Computed values

IrNiCuAl₃ (No. 99)
functional: vdW-DF2
remark: without LO-TO splitting
ω_max(Γ): 352 1/cm

zincblende magnesium selenide, +3.6% shear, axes [001] and [110]
functional: WC
calculated minimum direct energy gap: 2.381 eV
lab value: unstrained MgSe (zinc blende, F-43m): band gap 4.05 eV (300 K)

LiCu2AsS4 (I-42m)
functional: DFT (r2SCAN)
average volume per atom: 18.8 Å³/atom

YNb₂Ge₂ (No. 139)
functional: HSE12s
calculated band-gap energy: 0.00 eV

Zn₅S₃SeTe (No. 160)
functional: Stillinger-Weber (force field)
elastic constant C44: 27.19 GPa
Poisson's ratio from the Hill-averaged bulk and shear moduli: 0.343
vL (polycrystal): 5.604 km s⁻¹
transverse elastic wave velocity in the polycrystal: 2.740 km s⁻¹
elastic Debye temperature θD: 325.4 K

YInSc₂Al₂N₆ (No. 8)
functional: RS-DDH
calculated band-gap energy: 2.11 eV

CaPbF₄ (No. 123)
functional: rMS-RPBEl
excess enthalpy over a mechanical mixture of Fm-3m CaF₂ and Fm-3m PbF₂: 14.64 meV atom⁻¹

FePt₂Ni (No. 123)
functional: r2SCAN+SOC
total magnetic moment per atom: 1.27 μB/atom

scheelite-type zirconium germanate, (001) plane strained biaxially by +1.5%, remaining dimensions unchanged
functional: hybrid DFT (HSE06)
calculated minimum direct energy gap: 5.700 eV
elastic strain energy: 8.622 meV atom⁻¹
average in-plane stress (tensile positive): 8.574 GPa

ordered Sc₀.₅Al₀.₅N (No. 99)
functional: hybrid DFT (HSE06)
calculated band-gap energy: 1.32 eV

ordered Hf₀.₂₅Ti₀.₇₅Sn₂ (No. 89)
functional: PET-OMat-S (machine-learned potential)
enthalpy of formation: -0.21 eV per atom

PNS (No. 24)
functional: DFT-PBEsol
lowest Γ-point phonon frequency excluding acoustic modes (imaginary reported as negative): 101.6 1/cm
direction-averaged optical dielectric constant: 5.279
directionally averaged long-wavelength refractive index: 2.297

Cs₃KLi₂P₂ (No. 6), +2.25% shear, axes [001] and [010]
functional: DFT (r2SCAN)
lowest Γ-point phonon frequency excluding acoustic modes (imaginary reported as negative): 38.04 1/cm
direction-averaged optical dielectric constant: 5.470
directionally averaged long-wavelength refractive index: 2.339

BeZnPb₂As₄ (No. 121)
functional: PET-OMAD-S (machine-learned potential)
B0: 56 GPa

Al5As3P2 (R3m)
functional: MACE-MPA-0 (machine-learned potential)
enthalpy of formation: -0.53 eV per atom

CsCdP (P4/nmm)
functional: hybrid DFT (HSE06)
calculated minimum direct energy gap: 1.169 eV
direction-averaged hole mass mh (harmonic mean): 0.521 mₑ

Hf₂SiN (No. 71)
functional: DFT-PBEsol
lowest Γ-point phonon frequency excluding acoustic modes (imaginary reported as negative): -65.23 1/cm

ordered Si₀.₅Ge₀.₅ (No. 51), at 2 GPa
functional: hybrid DFT (HSE06)
calculated band-gap energy: 0.91 eV
lab value: Si0.5Ge0.5 (alloy, amorphous): optical gap 1.43 eV (film, hydrogenated a-Si,Ge:H, about 50 at.% Ge, magnetron sputtered, Tauc plot)

ordered Mg₀.₄Zn₀.₆O (No. 119), under biaxial strain of -2% in the (001) plane
functional: OFR2
calculated band-gap energy: 1.35 eV
lab value: Mg0.4Zn0.6O (alloy, wurtzite, P63mc): optical gap 4.35 eV (film, 298 K, approximate, excitonic absorption edge, barrier layers, optical transmittance)

cubic niobium carbide
functional: DFT (r2SCAN)
lattice constant a: 4.482 angstrom
crystal density: 7.739 g/cc
mean NN distance: 2.241 angstrom
average bond length from Nb to its 6 closest atoms: 2.241 angstrom
lab value: a = 4.46 Å (fcc, pyrolytic deposit), density 7.8 g/cm³ (298 K)

titanium dioxide-II (No. 60), under biaxial strain of -0.5% in the (001) plane
functional: DFT (r2SCAN)
longest Ti–neighbour distance in the first coordination sphere: 2.084 angstrom
lattice strain perpendicular to the (001) planes: 0.421 %

open-framework silicon (Si24), under biaxial strain of +0.5% in the (010) plane
functional: SCAN+rVV10
elastic strain energy: 0.585 meV atom⁻¹
average in-plane stress (tensile positive): 0.927 GPa

Cu₂HgSiS₄ (No. 7)
functional: r2SCAN+rVV10
direction-averaged hole mass mh (harmonic mean): 0.580 mₑ

MgAgCl₃ (No. 148), (0001) plane strained biaxially by +4.5%, remaining dimensions unchanged
functional: r2SCAN+D3(BJ)-ATM
remark: without LO-TO splitting
ω_max(Γ): 271 1/cm

YFeB₂O₆ (No. 148)
functional: r2SCAN+rVV10
remark: not the ground state
enthalpy of formation: -2.77 eV per atom

V₄Co₄SiGe₃ (No. 215), at 16 GPa
functional: DFT-PBEsol
remark: without LO-TO splitting
ω_max(Γ): 431 1/cm

NbRu2Pt (P4/mmm)
functional: DFT-PBEsol
lowest Γ-point phonon frequency excluding acoustic modes (imaginary reported as negative): 134.8 1/cm

MgSc₂HfO₆ (No. 146)
functional: hybrid DFT (HSE06)
calculated minimum direct energy gap: 6.461 eV

CaMg2NAs (P4/mmm)
functional: DFT (LDA)
enthalpy of formation: -1.04 eV per atom

Pt₃Se₄Te₂ (No. 156), at 2 GPa
functional: rVV10
remark: without LO-TO splitting
ω_max(Γ): 199 1/cm

RbGaGeBrCl₅ (No. 1)
functional: MACE-MPA-0 (machine-learned potential)
B0: 13 GPa

BaPbWO6 (P312)
functional: AM05
electron effective mass: 0.46 mₑ